First-principles data

pristine tungsten (110) substrate, Si atom (bonded to H, and to 3 W of the surface) of intact adsorbed SiH4, adsorption density 0.88 nm⁻² by r2SCAN on r2SCAN+rVV10 geometries (remark: partly dissociated, with a bond stretched by over 18%; at best metastable, as a reacted form is lower) => Q_Bader of Si (ground state) 1.51 e, Bader charge of Si with the core hole (hole charge included) 0.40 e, Bader electrons gained by the adsorbate upon core-hole creation (overestimates the charge transfer) 1.76
clean In0.5Ga0.5As(110), Si atom (bonded to N and 3 C) of intact adsorbed SiMe3(NMe2), adsorption density 0.69 nm⁻² by r2SCAN on r2SCAN+rVV10 geometries (remark: the alloy is an ordered stand-in) => Q_Bader of Si (ground state) 2.84 e, Bader charge of Si with the core hole (hole charge included) 2.07 e, Bader electrons gained by the adsorbate upon core-hole creation (overestimates the charge transfer) 0.14
pristine copper (111) substrate, Si atom (in a molecule with no bond to the surface; bonded to C and 3 Cl) of intact adsorbed Si(nPr)Cl3, adsorption density 1.14 nm⁻² by r2SCAN on r2SCAN+rVV10 geometries (remark: at best metastable, as a reacted form is lower; a charge-transfer final state, so the main line may lie higher) => Bader charge of Si with the core hole (hole charge included) 1.92 e, Bader electrons gained by the adsorbate upon core-hole creation (overestimates the charge transfer) 0.60
sinoite (disilicon dinitride oxide), B–C complex (B(Si)–C(N)), charge 0, atom: Si with 1 O at 1.62 Å, 2 N at 1.71 to 1.72 Å and 1 C at 1.87 Å, 1.9 Å from the defect by r²SCAN => QTAIM atomic charge of Si in the ground state 3.06 e, shift in the QTAIM atomic charge of Si from its value in the defect-free crystal -0.07 e
Si0.5Ge0.5(100)-p(2×2) (clean, asymmetric-dimer model), Si atom (in SiH3; bonded to 3 H, and to Ge of the surface) of reacted Si2H6 (split into SiH3 (on Si) and SiH3 (on Ge)), adsorption density 0.82 nm⁻² by r2SCAN on r2SCAN+rVV10 geometries (remark: one random arrangement of the alloy; other products may be lower) => Q_Bader of Si (ground state) 2.08 e, Bader charge of Si with the core hole (hole charge included) 1.10 e, Bader electrons gained by the adsorbate upon core-hole creation (overestimates the charge transfer) 0.70
(001) facet of monoclinic-phase HfO2, fluorinated to 7.6 bridging F per nm², Si atom (bonded to N and 3 C; one of 2 alike) of intact adsorbed SiMe3(NHSiMe3), adsorption density 0.95 nm⁻² by r2SCAN on r2SCAN+rVV10 geometries (remark: one of several forms of this termination; the surface is metastable, as it has a lower form) => Q_Bader of Si (ground state) 2.88 e, Bader charge of Si with the core hole (hole charge included) 2.15 e, Bader electrons gained by the adsorbate upon core-hole creation (overestimates the charge transfer) 0.09, max–min spread in initial-state Si 2p3/2 chemical shifts among like atoms 0.06 eV
Nb4N3 (I4/mmm), Si incorporated on the N sublattice (Si(N)), lowest-energy inequivalent site by r²SCAN => partial charge on silicon from Bader analysis -1.16 e, Si site moment, m(Si) 0 μB, relaxation volume 12.5 Å^3, nearest Si–Nb separation 2.38 Å
amorphous InGaZnO4 with 6.9 OH per nm², Si atom (bonded to 2 H and 2 N, and to O of the surface) of intact adsorbed SiH2(NEt2)2, coverage 0.43 per nm² by r2SCAN on r2SCAN+rVV10 geometries (remark: one small patch, and a learned potential made the glass; the surface is metastable, as it has a lower form; at best metastable, as a reacted form is lower; a bond of the surface opens) => Q_Bader of Si (ground state) 2.94 e, Bader charge of Si with the core hole (hole charge included) 2.52 e, Bader electrons gained by the adsorbate upon core-hole creation (overestimates the charge transfer) 0.29
bare Co(0001), Si atom (bonded to 3 Co of the surface) of reacted SiI4 (split into Si (on Co) and 4 × I (on Co)), coverage 1.19 per nm² by r2SCAN on r2SCAN+rVV10 geometries (remark: other products may be lower) => Q_Bader of Si (ground state) 0.36 e, Bader charge of Si with the core hole (hole charge included) -0.24 e, site-resolved Si spin moment in the electronic ground state -0.14 μB, spin moment on the silicon atom in the core-hole final state -0.08 μB, Bader electrons gained by the adsorbate upon core-hole creation (overestimates the charge transfer) 1.53
F/Si(100)-(2×1) (1 ML, one F per dimer atom), surface Si atom (bonded to F and 2 Si, and to C of the adsorbate; 1.3 Å below the adsorbate-free surface's top heavy atom) beside reacted hexafluoroacetylacetone (enol) (inserted into a surface Si-Si bond), adsorption density 0.85 nm⁻² by r2SCAN on r2SCAN+rVV10 geometries (remark: other products may be lower) => Q_Bader of Si (ground state) 1.44 e, Bader charge of Si with the core hole (hole charge included) 0.39 e
clean GaN(10-10), Si atom (in H7NSi3; bonded to 2 H and N, and to N of the surface; one of 2 alike) of reacted trisilylamine (split into H7NSi3 (on N) and 2 × H (on Ga)), adsorption density 1.01 nm⁻² by r2SCAN on r2SCAN+rVV10 geometries (remark: other products may be lower) => Q_Bader of Si (ground state) 2.84 e, Bader charge of Si with the core hole (hole charge included) 2.33 e, Bader electrons gained by the adsorbate upon core-hole creation (overestimates the charge transfer) 0.47
pristine aluminum (111) substrate, Si atom (bonded to 3 H and N) of intact adsorbed SiH3(NMe2), adsorption density 0.91 nm⁻² by r2SCAN on r2SCAN+rVV10 geometries => Q_Bader of Si (ground state) 2.69 e, Bader charge of Si with the core hole (hole charge included) 1.74 e, Bader electrons gained by the adsorbate upon core-hole creation (overestimates the charge transfer) 0.61